Simulation summary

At the DFT (PBEsol) level, triclinic BaSrCu₂O₄ [P1̄, no. 2] shows an energy of mixing from SrCuO2 and BaCuO2 in the Cmcm structure of 12.19 meV/atom.